First-principles data

Crystal & Symmetry & Case & Functional & V/N [Å3/atom] \\
\hline
Fe7Pt & #65 & +1% biaxial strain parallel to (010) & PET-OMat-S (machine-learned potential) & 12 \\